## Li2Mo5Ga (space group I4/mmm)
PBE results
computed band gap: 0.00 eV

## HfNBr (space group Pmmn)
HSE06 results
computed band gap: 3.22 eV